SnSi7C8 (C2), Ge substituting for C (site 1 of 4), 1 in 24 | DFT-HSE06 (remark: doubtful: the cell isn't fully relaxed) | energy of substitution 3.69 eV